Calculated properties

formula; symmetry; theory; result
MnPdCo₆; P6̄m2; PET-OMat-S (machine-learned potential); energy of formation 0.1 eV/atom
Zr₅Sc₃Pb₈; Cm; DFT-PBEsol; volume 24 Å³/atom